Compound & Case & Functional & Remark & Lower limit of the common logarithm of the Cu(111)-to-TiO$_{2}$ uptake-rate ratio at 150 °C & Lower limit of the common logarithm of the Cu(111)-to-TiO$_{2}$ uptake-rate ratio at 250 °C & Lower limit of the common logarithm of the Cu(111)-to-TiO$_{2}$ uptake-rate ratio at 350 °C & Upper limit of log10 of the uptake rate on Cu(111) over that on TiO$_{2}$ at 150 °C & Upper limit of log10 of the uptake rate on Cu(111) over that on TiO$_{2}$ at 250 °C & Upper limit of log10 of the uptake rate on Cu(111) over that on TiO$_{2}$ at 350 °C \\
\hline
bare Cu(111) versus amorphous TiO2 with 4.1 OH per nm² & initial uptake of HfCl4 after the inhibitor pyridine (100 Pa; a layer with a one-molecule gap in each cell wherever it stays), precursor at 10 Pa & transition-state theory on rev-vdW-DF2//r2SCAN+rVV10 (no better than guessing on published processes) & this method missed its lab check on sticking probabilities; first steps on ideal surfaces, not a film's selectivity; one patch of a glass that a learned potential made; the limits are for a further step that takes 1 s or no time; this approach missed its lab check on selectivity; uptake on Cu(111) is rough; uptake on TiO2 may be too high & -8.8 & -10.2 & -11.1 & 0.0 & 0.0 & -0.1 \\